Relaxed structures from a DFT study of these cases:
- a regular Si-Si bond with added F near the interface of SiO2 on relaxed Si0.5Ge0.5(001)
- a regular Si-Si bond near the interface of SiO2 on relaxed Si0.5Ge0.5(001)

They can include metastable forms and reference structures, such as a clean host or a free molecule. Learned potentials proposed many of the starting structures, and made any amorphous part.

A periodic cell (FGe47H4O72Si89, charge +1), relaxed in HSE06:
213
Lattice="11.1006 0 0 0 11.1006 0 0.0499 0.6202 30.3851" pbc="T T T"
O 10.471 5.545 0.114
O 10.959 0.366 0.329
O 5.382 9.188 0.403
Ge 6.669 1.138 0.485
Ge 1.667 7.337 0.464
O 3.567 10.968 0.452
F 5.541 5.735 0.593
Si 4.312 4.456 0.713
Si 0.987 1.457 0.786
Si 7.084 6.631 0.805
Si 9.943 10.276 0.812
Si 9.598 4.44 0.916
Si 2.728 0.318 1.817
Si 5.9 8.428 1.757
Ge 5.632 2.862 1.907
Si 2.73 5.738 1.914
Ge 0.129 8.586 1.934
Si 8.254 0.184 2.039
Ge 11.017 3.014 2.112
Si 8.353 5.624 2.406
Ge 4.257 7.168 3.181
Ge 4.115 1.581 3.318
Si 7.005 9.818 3.35
Si 1.552 9.912 3.303
Si 1.419 4.379 3.372
Ge 9.799 7.225 3.416
Ge 9.605 1.586 3.457
Si 6.907 4.199 3.511
Ge 0.047 0.137 4.697
Ge 5.536 0.111 4.686
Si 2.793 3.005 4.729
Ge 5.513 5.702 4.73
Si 2.883 8.535 4.672
Ge 0.043 5.733 4.787
Si 8.38 8.551 4.788
Si 8.311 2.944 4.894
Ge 1.437 1.57 6.105
Si 4.126 4.35 6.146
Ge 1.502 7.146 6.112
Ge 7.001 7.092 6.11
Si 4.166 9.877 6.12
Si 9.745 9.906 6.145
Ge 6.945 1.492 6.169
Si 9.713 4.356 6.166
Ge 0.035 2.978 7.517
Ge 5.555 2.973 7.518
Si 2.788 5.707 7.528
Si 8.343 5.697 7.53
Ge 0.057 8.538 7.518
Ge 5.59 8.53 7.498
Si 2.796 11.241 7.493
Si 8.362 11.229 7.531
Ge 4.14 1.553 8.904
Ge 9.719 1.555 8.903
Si 1.433 4.342 8.906
Si 6.99 4.326 8.907
Ge 4.168 7.115 8.892
Ge 9.711 7.114 8.899
Si 1.456 9.897 8.916
Si 6.996 9.881 8.901
Si 2.795 2.985 10.28
Si 8.364 2.967 10.278
Ge 5.569 5.693 10.28
Ge 11.107 5.675 10.289
Si 2.811 8.518 10.288
Si 8.333 8.524 10.275
Ge 0.041 11.253 10.309
Ge 5.59 11.254 10.288
Si 9.691 9.876 11.641
Ge 1.458 1.597 11.704
Ge 7.013 1.582 11.691
Si 4.152 4.339 11.665
Si 9.702 4.31 11.684
Ge 1.444 7.076 11.665
Ge 6.973 7.113 11.677
Si 4.18 9.881 11.66
Si 8.322 5.67 13.029
Ge 11.074 8.48 12.99
Si 2.855 11.261 13.029
Ge 0.034 3.007 13.114
Ge 5.604 3.048 13.055
Si 2.778 5.643 13.077
Ge 5.543 8.51 13.085
Si 8.375 11.238 13.053
Si 1.399 9.881 14.263
Ge 4.262 1.579 14.421
Ge 9.711 7.003 14.413
Si 7.033 9.847 14.412
Ge 9.705 1.574 14.469
Si 6.946 4.446 14.506
Ge 4.075 7.088 14.467
Si 1.457 4.323 14.562
Si 2.62 8.519 15.724
Si 8.325 3.031 15.801
Si 8.383 8.461 15.765
Ge 0.087 11.213 15.756
Ge 5.717 11.243 15.805
Si 2.825 2.864 15.882
Ge 0.054 5.74 15.961
Ge 5.52 5.831 15.953
Si 10.191 9.409 16.94
Ge 3.75 10.255 16.854
Si 2.013 0.847 16.957
Si 0.828 7.757 17.09
Si 7.129 1.565 17.154
Si 4.217 4.253 17.23
Ge 9.834 4.143 17.32
Si 6.96 7.303 17.266
H 10.829 3.068 17.781
O 8.345 0.922 18.077
O 7.659 6.174 18.194
O 3.273 5.068 18.342
O 6.383 8.424 18.325
H 3.944 9.869 18.314
Si 5.478 2.627 18.401
O 9.792 9.851 18.478
O 1.818 0.748 18.614
O 1.036 7.654 18.738
O 4.313 1.542 18.799
Si 8.805 5.437 19.055
Si 8.898 10.992 19.19
Si 2.878 1.547 19.543
O 0.879 5.188 19.511
O 2.226 3.003 19.605
Si 2.361 4.581 19.592
O 9.827 6.58 19.601
O 6.131 3.112 19.8
Si 0.324 6.676 19.815
Si 6.546 9.072 19.801
O 7.585 10.301 19.839
O 9.827 0.655 20.292
O 8.095 4.746 20.343
O 5.099 9.604 20.324
Si 6.661 4.195 20.852
O 5.558 5.371 20.941
O 7.05 7.965 20.889
O 3.138 1.023 21.032
O 2.975 4.999 21.014
O 3.888 7.414 21.101
O 0.656 7.117 21.328
Si 4.175 5.897 21.567
Si 4.304 8.905 21.558
Si 10.394 11.389 21.769
O 3.002 9.727 22.011
O 9.898 9.877 22.008
O 0.892 11.4 22.022
Si 2.488 11.252 22.212
O 6.827 3.445 22.261
Si 6.806 7.97 22.493
O 5.393 8.735 22.767
O 9.734 1.263 22.863
Si 0.493 6.875 22.91
O 6.786 6.472 23.08
O 4.149 5.784 23.179
O 10.947 5.44 23.263
O 7.975 8.702 23.282
Si 9.514 9.099 23.353
O 10.568 7.923 23.553
O 3.023 0.637 23.661
O 1.903 7.022 23.669
Si 6.495 3.019 23.775
O 5.099 2.23 23.893
Si 9.206 1.953 24.213
O 9.688 3.464 24.187
O 7.597 1.955 24.273
Si 3.164 6.302 24.351
Si 10.032 4.976 24.507
Si 7.093 5.891 24.558
Si 4.001 1.383 24.71
O 6.505 4.383 24.667
O 8.693 5.852 24.718
O 9.585 10.005 24.652
O 2.749 5.026 25.235
O 3.897 7.373 25.31
O 3.116 2.445 25.537
O 9.759 1.266 25.572
O 6.454 6.888 25.677
O 4.671 11.48 25.81
O 10.846 5.068 25.895
Si 10.127 10.83 25.878
O 0.63 10.654 26.028
Si 3.17 3.87 26.26
Si 5.119 7.536 26.35
O 5.223 9.093 26.78
O 4.614 4.163 26.945
Si 4.478 10.502 27.093
O 9.45 10.256 27.237
O 2.89 10.277 27.311
Si 1.423 10.902 27.415
O 2.155 3.849 27.494
Si 10.592 5.01 27.472
O 1.371 1.373 27.718
O 4.839 6.684 27.712
O 9.079 5.494 27.831
O 10.809 3.506 28.067
Si 5.064 5.141 28.137
O 0.551 6.034 28.161
Si 1.184 2.856 28.282
O 6.615 4.838 28.453
O 5.007 11.125 28.518
Si 10.147 9.692 28.576
O 0.608 10.152 28.598
O 10.198 8.093 28.722
Si 7.992 5.444 29.011
Si 0.163 7.042 29.361
O 4.205 4.86 29.503
H 7.436 2.326 29.654
O 7.648 6.925 29.673
O 1.589 2.844 29.843
O 9.329 10.29 29.832
Si 5.057 11.255 30.147
O 8.562 4.484 30.2
H 2.812 8.909 30.376

A periodic cell (FGe47H4O72Si89, net moment 1 μB), relaxed in HSE06:
213
Lattice="11.1006 0 0 0 11.1006 0 0.0499 0.6202 30.3851" pbc="T T T"
H 2.745 8.281 0.009
O 10.48 5.51 0.093
O 10.97 0.365 0.363
O 3.543 11.007 0.439
Ge 6.652 1.139 0.507
F 5.367 5.797 0.498
Ge 1.655 7.327 0.488
O 5.292 9.169 0.452
Si 4.337 4.553 0.662
Si 7.607 7.08 0.713
Si 0.983 1.473 0.812
Si 9.931 10.28 0.818
Si 9.573 4.467 0.942
Si 5.918 8.352 1.735
Si 2.733 0.341 1.829
Ge 5.618 2.922 1.868
Si 2.711 5.71 1.92
Ge 0.113 8.585 1.942
Si 8.235 0.169 2.052
Ge 10.991 3.025 2.124
Si 8.353 5.721 2.381
Ge 4.242 7.163 3.158
Ge 4.144 1.61 3.304
Si 6.985 9.786 3.343
Si 1.553 9.918 3.297
Si 1.405 4.376 3.386
Ge 9.59 1.581 3.458
Si 6.92 4.247 3.455
Ge 9.833 7.217 3.459
Ge 0.046 0.141 4.694
Ge 5.547 0.118 4.674
Si 2.8 3.006 4.726
Ge 5.508 5.709 4.704
Si 2.888 8.535 4.661
Ge 0.066 5.736 4.825
Si 8.389 8.559 4.788
Si 8.304 2.979 4.864
Ge 6.952 1.513 6.149
Ge 1.44 1.573 6.1
Si 4.135 4.361 6.137
Ge 6.999 7.092 6.095
Ge 1.523 7.159 6.127
Si 4.166 9.887 6.107
Si 9.746 9.913 6.148
Si 9.712 4.359 6.167
Ge 0.038 2.982 7.513
Ge 5.558 2.979 7.51
Si 2.805 5.714 7.533
Si 8.338 5.703 7.526
Ge 0.06 8.544 7.519
Ge 5.594 8.538 7.484
Si 2.797 11.243 7.489
Si 8.365 11.247 7.522
Ge 4.143 1.56 8.897
Ge 9.725 1.562 8.903
Si 1.439 4.348 8.901
Si 6.992 4.33 8.906
Ge 4.181 7.125 8.892
Ge 9.71 7.119 8.894
Si 1.46 9.902 8.917
Si 6.999 9.892 8.889
Si 2.799 2.99 10.277
Si 8.369 2.973 10.278
Ge 5.575 5.699 10.281
Ge 11.109 5.681 10.284
Si 2.818 8.523 10.288
Si 8.334 8.533 10.269
Ge 0.045 11.258 10.308
Ge 5.592 11.259 10.282
Si 9.694 9.88 11.639
Ge 1.462 1.602 11.702
Ge 7.016 1.585 11.688
Si 4.155 4.345 11.663
Si 9.707 4.316 11.683
Ge 1.447 7.08 11.662
Ge 6.98 7.119 11.675
Si 4.185 9.887 11.659
Si 8.328 5.676 13.03
Ge 11.078 8.484 12.989
Si 2.858 11.265 13.029
Ge 0.038 3.011 13.113
Ge 5.608 3.052 13.053
Si 2.781 5.647 13.078
Ge 5.547 8.514 13.084
Si 8.378 11.242 13.053
Si 1.403 9.885 14.264
Ge 4.266 1.584 14.421
Ge 9.716 7.008 14.414
Si 7.037 9.849 14.413
Ge 9.71 1.577 14.468
Si 6.95 4.449 14.505
Ge 4.079 7.093 14.467
Si 1.461 4.326 14.564
Si 2.623 8.522 15.726
Si 8.327 3.033 15.8
Si 8.387 8.463 15.769
Ge 0.092 11.217 15.759
Ge 5.72 11.245 15.805
Si 2.829 2.867 15.884
Ge 0.058 5.744 15.963
Ge 5.524 5.835 15.954
Si 10.196 9.411 16.941
Ge 3.754 10.258 16.856
Si 2.018 0.851 16.962
Si 0.832 7.758 17.094
Si 7.133 1.566 17.154
Si 4.223 4.255 17.231
Ge 9.835 4.146 17.32
Si 6.965 7.305 17.27
H 10.828 3.072 17.788
O 8.348 0.923 18.081
O 7.66 6.177 18.203
O 3.281 5.069 18.347
O 6.392 8.427 18.334
H 3.948 9.873 18.318
Si 5.484 2.63 18.4
O 9.796 9.851 18.481
O 1.825 0.753 18.621
O 1.039 7.654 18.744
O 4.321 1.545 18.808
Si 8.809 5.436 19.058
Si 8.906 10.994 19.192
O 0.884 5.187 19.513
Si 2.886 1.549 19.55
O 2.236 3.006 19.617
Si 2.368 4.585 19.597
O 9.832 6.579 19.605
O 6.141 3.115 19.798
Si 0.328 6.675 19.819
Si 6.556 9.074 19.809
O 7.595 10.303 19.847
O 9.841 0.658 20.289
O 5.109 9.608 20.331
O 8.101 4.747 20.35
Si 6.666 4.194 20.857
O 5.562 5.368 20.944
O 7.058 7.968 20.899
O 3.145 1.024 21.04
O 2.979 5.009 21.018
O 3.904 7.417 21.112
O 0.659 7.11 21.333
Si 4.184 5.897 21.577
Si 4.316 8.909 21.566
Si 10.404 11.39 21.768
O 3.01 9.727 22.013
O 9.907 9.876 21.995
O 0.902 11.4 22.029
Si 2.499 11.253 22.223
O 6.827 3.437 22.262
Si 6.816 7.974 22.504
O 5.406 8.747 22.774
O 9.74 1.266 22.855
Si 0.501 6.874 22.919
O 6.787 6.477 23.088
O 4.155 5.777 23.186
O 10.955 5.444 23.281
O 7.989 8.705 23.286
Si 9.529 9.106 23.35
O 10.582 7.931 23.553
O 3.04 0.629 23.669
O 1.917 7.024 23.663
Si 6.499 3.015 23.78
O 5.102 2.232 23.902
Si 9.207 1.956 24.206
O 9.661 3.475 24.155
O 7.598 1.94 24.266
Si 3.169 6.297 24.36
Si 10.027 4.975 24.518
Si 7.096 5.895 24.569
O 9.61 10.034 24.629
Si 4.01 1.382 24.729
O 6.523 4.38 24.665
O 8.698 5.868 24.717
O 2.737 5.021 25.23
O 3.903 7.371 25.309
O 3.111 2.445 25.535
O 9.773 1.281 25.563
O 6.452 6.887 25.682
O 4.689 11.486 25.828
O 10.824 5.032 25.909
Si 10.15 10.845 25.87
O 0.653 10.679 26.013
Si 3.166 3.87 26.266
Si 5.115 7.527 26.367
O 5.228 9.089 26.78
O 4.614 4.168 26.925
Si 4.492 10.499 27.112
O 9.473 10.249 27.213
O 2.901 10.279 27.296
Si 1.44 10.913 27.41
O 2.149 3.851 27.493
Si 10.566 4.998 27.494
O 1.387 1.38 27.721
O 4.816 6.67 27.711
O 9.05 5.451 27.845
O 10.81 3.497 28.085
O 0.525 6.048 28.14
Si 5.041 5.126 28.156
Si 1.189 2.859 28.3
O 6.593 4.828 28.467
O 5.01 11.106 28.541
Si 10.161 9.706 28.57
O 0.625 10.15 28.579
O 10.197 8.11 28.739
Si 7.958 5.454 29.041
Si 0.161 7.042 29.365
O 4.146 4.796 29.475
O 7.651 6.949 29.618
H 7.425 2.287 29.659
O 9.348 10.36 29.793
O 1.586 2.843 29.857
O 8.529 4.501 30.238
Si 5.042 11.239 30.18

A periodic cell (FGe47H4O72Si89, charge -1), relaxed in HSE06:
213
Lattice="11.1006 0 0 0 11.1006 0 0.0499 0.6202 30.3851" pbc="T T T"
H 2.648 8.453 0.027
O 10.365 5.642 0.111
O 10.887 0.328 0.428
O 5.358 9.156 0.434
F 1.934 4.447 0.483
Ge 1.671 7.39 0.521
O 3.535 10.942 0.498
Ge 6.63 1.136 0.562
Si 4.764 4.788 0.709
Si 0.935 1.43 0.793
Si 6.645 6.302 0.766
Si 9.546 4.48 0.898
Si 9.881 10.229 0.885
Si 2.681 5.494 1.589
Si 2.687 0.316 1.85
Si 5.789 8.261 1.754
Ge 5.638 2.927 1.948
Ge 0.087 8.555 1.992
Si 8.186 0.127 2.099
Ge 10.993 3.045 2.097
Si 8.205 5.627 2.348
Ge 4.083 7.054 3.123
Ge 4.106 1.599 3.31
Si 6.928 9.705 3.328
Si 1.526 9.893 3.341
Ge 9.582 1.579 3.435
Si 1.446 4.383 3.35
Ge 9.716 7.159 3.395
Si 6.934 4.16 3.582
Ge 0.019 0.136 4.699
Si 2.771 2.995 4.739
Ge 5.472 5.697 4.694
Si 2.879 8.498 4.679
Ge 5.502 11.168 4.657
Ge 0.024 5.704 4.756
Si 8.344 8.515 4.79
Si 8.329 2.908 4.937
Ge 1.421 1.554 6.111
Si 4.118 4.342 6.141
Ge 1.465 7.132 6.099
Ge 6.966 7.053 6.105
Si 4.135 9.862 6.125
Si 9.714 9.886 6.135
Ge 6.921 1.446 6.156
Si 9.722 4.338 6.18
Ge 5.541 2.949 7.505
Ge 0.035 2.964 7.533
Si 2.762 5.691 7.517
Si 8.326 5.677 7.528
Ge 0.032 8.523 7.512
Ge 5.574 8.514 7.491
Si 2.777 11.226 7.502
Si 8.336 11.2 7.534
Ge 4.125 1.544 8.905
Ge 9.7 1.538 8.898
Si 1.427 4.33 8.918
Si 6.976 4.301 8.902
Ge 4.144 7.103 8.881
Ge 9.689 7.102 8.898
Si 1.434 9.879 8.917
Si 6.975 9.857 8.908
Si 2.788 2.975 10.29
Si 8.351 2.951 10.281
Ge 5.549 5.677 10.268
Ge 11.091 5.666 10.289
Si 2.796 8.505 10.289
Si 8.316 8.507 10.283
Ge 0.022 11.239 10.307
Ge 5.573 11.24 10.288
Si 9.675 9.865 11.646
Ge 1.444 1.583 11.703
Ge 6.998 1.567 11.693
Si 4.142 4.331 11.672
Si 9.689 4.299 11.687
Ge 1.43 7.064 11.667
Ge 6.954 7.093 11.675
Si 4.164 9.87 11.662
Si 8.307 5.659 13.034
Ge 11.066 8.473 12.992
Si 2.842 11.252 13.035
Ge 0.025 2.998 13.116
Ge 5.596 3.038 13.06
Si 2.767 5.636 13.084
Ge 5.531 8.499 13.084
Si 8.362 11.23 13.059
Si 1.388 9.875 14.271
Ge 4.252 1.573 14.429
Ge 9.701 6.997 14.411
Si 7.021 9.837 14.415
Ge 9.697 1.568 14.473
Si 6.934 4.435 14.515
Ge 4.064 7.083 14.471
Si 1.448 4.314 14.568
Si 2.611 8.514 15.731
Si 8.316 3.023 15.809
Si 8.38 8.459 15.766
Ge 0.081 11.212 15.766
Ge 5.709 11.234 15.814
Si 2.818 2.862 15.895
Ge 0.044 5.737 15.962
Ge 5.509 5.83 15.96
Si 10.186 9.407 16.947
Ge 3.739 10.25 16.864
Si 2.006 0.846 16.971
Si 0.819 7.751 17.093
Si 7.125 1.556 17.162
Si 4.211 4.255 17.245
Ge 9.82 4.148 17.324
Si 6.955 7.307 17.259
H 10.81 3.079 17.809
O 8.339 0.924 18.102
O 7.649 6.194 18.212
O 6.38 8.447 18.307
H 3.926 9.866 18.327
Si 5.481 2.63 18.404
O 3.268 5.056 18.373
O 9.793 9.851 18.491
O 1.816 0.752 18.633
O 1.033 7.649 18.744
O 4.308 1.555 18.807
Si 8.797 5.447 19.059
Si 8.905 10.993 19.207
O 0.872 5.191 19.543
Si 2.879 1.548 19.559
O 2.216 3 19.647
Si 2.353 4.579 19.622
O 9.823 6.585 19.612
O 6.147 3.1 19.805
Si 0.319 6.685 19.829
Si 6.551 9.071 19.79
O 7.596 10.295 19.859
O 9.842 0.658 20.305
O 8.089 4.755 20.349
O 5.107 9.599 20.328
O 7.05 7.936 20.848
Si 6.661 4.19 20.86
O 5.537 5.348 20.934
O 3.166 1.017 21.041
O 2.959 5.003 21.046
O 3.894 7.408 21.111
O 0.649 7.154 21.334
Si 4.173 5.89 21.589
Si 4.325 8.895 21.568
Si 10.423 11.416 21.786
O 3.036 9.728 22.035
O 9.911 9.916 22.044
O 0.925 11.402 22.024
Si 2.521 11.256 22.233
O 6.838 3.441 22.266
Si 6.834 7.926 22.455
O 5.432 8.706 22.754
O 9.793 1.322 22.865
Si 0.519 6.916 22.924
O 6.825 6.424 23.024
O 4.167 5.779 23.198
O 8.017 8.642 23.225
O 10.964 5.487 23.267
Si 9.525 9.114 23.376
O 1.947 7.047 23.646
O 10.632 7.989 23.588
O 3.06 0.647 23.673
Si 6.531 3.03 23.793
O 5.158 2.206 23.912
Si 9.278 1.987 24.239
O 7.67 2.002 24.282
O 9.792 3.488 24.253
Si 3.187 6.326 24.372
Si 10.087 5.02 24.544
Si 7.124 5.906 24.535
Si 4.023 1.41 24.738
O 6.527 4.403 24.664
O 8.721 5.861 24.703
O 9.474 10.013 24.678
O 2.745 5.079 25.273
O 3.931 7.415 25.291
O 3.128 2.516 25.477
O 9.818 1.257 25.571
O 6.492 6.973 25.578
O 10.912 5.186 25.908
Si 10.099 10.805 25.899
O 4.663 11.526 25.863
O 0.592 10.528 26.002
Si 3.187 3.904 26.281
Si 5.167 7.573 26.325
O 5.226 9.13 26.769
O 4.641 4.171 26.918
Si 4.463 10.52 27.137
O 2.867 10.285 27.288
O 9.414 10.299 27.269
Si 1.394 10.905 27.366
O 1.316 1.401 27.479
O 2.195 3.835 27.523
Si 10.659 5.089 27.498
O 4.959 6.673 27.645
O 9.162 5.601 27.833
O 10.831 3.548 28.008
Si 5.224 5.127 28.083
Si 1.169 2.82 28.222
O 6.789 4.745 28.159
O 0.617 6.074 28.221
Si 10.137 9.729 28.606
O 0.578 10.266 28.605
O 4.967 11.115 28.568
O 10.24 8.134 28.667
Si 8.016 5.421 28.955
Si 0.174 7.098 29.407
O 4.565 4.908 29.526
O 7.452 6.793 29.648
H 7.417 2.278 29.718
O 1.538 2.605 29.756
O 9.306 10.272 29.868
O 8.605 4.449 30.126
Si 5.036 11.231 30.217

A periodic cell (FGe47H4O72Si89, charge -1), relaxed in HSE06:
213
Lattice="11.1006 0 0 0 11.1006 0 0.0499 0.6202 30.3851" pbc="T T T"
H 2.687 8.342 0.024
O 10.369 5.628 0.18
O 5.411 9.167 0.432
O 10.895 0.304 0.473
O 3.553 10.925 0.485
Ge 6.662 1.128 0.565
Ge 1.68 7.324 0.556
F 3.09 3.186 0.748
Si 4.278 4.374 0.729
Si 0.935 1.438 0.756
Si 6.466 6.182 0.754
Si 9.49 4.485 0.936
Si 9.894 10.201 0.91
Si 5.907 8.255 1.713
Si 2.706 0.339 1.821
Ge 5.697 2.915 1.965
Si 2.85 5.784 1.971
Ge 0.1 8.532 2.011
Si 8.211 0.127 2.113
Ge 11 3.059 2.071
Si 8.139 5.689 2.323
Ge 4.149 1.577 3.307
Si 1.442 4.398 3.341
Ge 4.263 7.212 3.26
Si 6.947 9.718 3.346
Si 1.543 9.907 3.322
Ge 9.614 1.589 3.442
Ge 9.711 7.141 3.398
Si 6.962 4.179 3.578
Ge 0.035 0.131 4.701
Si 2.791 2.99 4.71
Si 2.865 8.538 4.721
Ge 5.51 11.159 4.681
Ge 0.013 5.693 4.765
Ge 5.505 5.67 4.751
Si 8.363 8.518 4.795
Si 8.338 2.911 4.939
Ge 1.438 1.562 6.102
Ge 1.461 7.122 6.104
Ge 6.988 7.063 6.128
Si 9.726 9.889 6.142
Ge 6.931 1.448 6.161
Si 4.109 4.329 6.155
Si 9.724 4.334 6.197
Si 4.151 9.871 6.16
Ge 5.549 2.949 7.511
Ge 0.045 2.96 7.535
Si 2.764 5.691 7.527
Si 8.336 5.678 7.546
Ge 0.04 8.525 7.519
Ge 5.582 8.509 7.513
Si 2.783 11.24 7.514
Si 8.346 11.204 7.54
Ge 4.135 1.549 8.916
Ge 9.709 1.539 8.905
Si 1.429 4.329 8.925
Si 6.979 4.303 8.911
Ge 4.149 7.099 8.893
Ge 9.698 7.106 8.909
Si 1.441 9.884 8.922
Si 6.985 9.862 8.917
Si 2.795 2.979 10.297
Si 8.358 2.953 10.285
Ge 5.554 5.677 10.28
Ge 11.096 5.668 10.296
Si 2.802 8.508 10.294
Si 8.323 8.511 10.292
Ge 0.028 11.24 10.315
Ge 5.58 11.242 10.296
Ge 1.45 1.586 11.708
Ge 7.005 1.571 11.697
Si 4.145 4.333 11.68
Si 9.692 4.302 11.692
Ge 1.435 7.067 11.67
Ge 6.959 7.097 11.68
Si 4.17 9.873 11.668
Si 9.68 9.868 11.653
Si 8.311 5.662 13.039
Ge 11.07 8.476 12.996
Si 2.847 11.256 13.039
Ge 0.029 3.001 13.12
Ge 5.6 3.04 13.064
Si 2.769 5.639 13.088
Ge 5.536 8.502 13.089
Si 8.366 11.235 13.063
Si 1.39 9.879 14.273
Ge 4.256 1.576 14.433
Ge 9.706 7.001 14.413
Si 7.024 9.842 14.417
Ge 9.699 1.573 14.476
Si 6.936 4.438 14.516
Ge 4.065 7.088 14.471
Si 1.45 4.318 14.572
Si 2.613 8.519 15.732
Si 8.317 3.027 15.81
Si 8.386 8.465 15.765
Ge 0.082 11.217 15.768
Ge 5.712 11.236 15.818
Si 2.823 2.866 15.898
Ge 0.046 5.741 15.965
Ge 5.509 5.833 15.958
Ge 3.739 10.255 16.864
Si 2.007 0.85 16.971
Si 10.186 9.416 16.953
Si 0.819 7.759 17.091
Si 7.126 1.56 17.163
Si 4.212 4.261 17.248
Si 6.951 7.316 17.247
Ge 9.815 4.156 17.326
H 10.802 3.087 17.818
O 8.339 0.934 18.108
O 7.638 6.207 18.208
O 6.368 8.464 18.281
H 3.92 9.875 18.327
Si 5.483 2.635 18.406
O 3.261 5.064 18.369
O 9.795 9.864 18.496
O 1.817 0.753 18.632
O 1.035 7.656 18.741
O 4.306 1.562 18.805
Si 8.788 5.461 19.053
Si 8.901 11.001 19.214
O 0.858 5.195 19.525
Si 2.877 1.555 19.556
O 2.209 3.005 19.636
Si 2.34 4.585 19.613
O 9.817 6.6 19.599
O 6.162 3.09 19.806
Si 0.313 6.69 19.818
Si 6.535 9.079 19.768
O 7.587 10.296 19.853
O 9.826 0.665 20.322
O 8.08 4.774 20.345
O 5.091 9.608 20.306
O 7.024 7.931 20.815
Si 6.66 4.191 20.857
O 5.514 5.328 20.923
O 3.165 1.03 21.04
O 2.935 5.013 21.039
O 3.889 7.409 21.088
O 0.641 7.154 21.323
Si 4.309 8.9 21.544
Si 4.157 5.891 21.577
Si 10.418 11.431 21.801
O 3.02 9.733 22.012
O 0.923 11.42 22.023
O 9.915 9.931 22.069
Si 2.518 11.263 22.227
O 6.86 3.449 22.263
Si 6.812 7.926 22.422
O 5.417 8.713 22.73
O 9.798 1.34 22.884
Si 0.511 6.913 22.911
O 6.797 6.422 22.984
O 4.146 5.789 23.186
O 7.999 8.638 23.183
O 10.978 5.471 23.255
Si 9.504 9.1 23.373
O 1.936 7.08 23.63
O 10.6 7.963 23.573
O 3.065 0.641 23.668
Si 6.537 3.038 23.787
O 5.184 2.178 23.881
Si 9.306 1.989 24.277
O 7.7 2.059 24.311
O 9.891 3.464 24.349
Si 3.171 6.349 24.357
Si 10.096 5.029 24.538
Si 7.1 5.906 24.494
O 6.474 4.417 24.647
O 8.695 5.816 24.628
Si 4.03 1.422 24.719
O 9.428 9.958 24.702
O 2.7 5.111 25.255
O 3.933 7.429 25.272
O 3.142 2.556 25.421
O 6.501 6.996 25.532
O 9.812 1.198 25.586
O 10.872 5.321 25.91
Si 10.084 10.745 25.909
O 4.659 11.561 25.867
O 0.576 10.446 25.994
Si 3.156 3.929 26.251
Si 5.183 7.6 26.288
O 5.245 9.159 26.721
O 4.592 4.229 26.905
Si 4.471 10.533 27.123
O 9.419 10.246 27.292
O 2.876 10.281 27.27
Si 1.391 10.871 27.337
O 1.286 1.37 27.393
O 2.136 3.809 27.466
Si 10.585 5.084 27.48
O 4.994 6.718 27.617
O 9.089 5.584 27.839
O 10.747 3.505 27.852
Si 1.084 2.791 28.119
Si 5.167 5.174 28.088
O 6.703 4.7 28.24
O 0.57 5.973 28.292
Si 10.162 9.704 28.627
O 0.598 10.259 28.605
O 4.978 11.111 28.561
O 10.294 8.109 28.702
Si 7.954 5.4 28.984
O 4.386 5.033 29.468
Si 0.172 7.038 29.452
H 7.459 2.263 29.725
O 1.37 2.608 29.667
O 7.4 6.764 29.671
O 9.33 10.245 29.887
O 8.6 4.437 30.136
Si 5.061 11.232 30.21
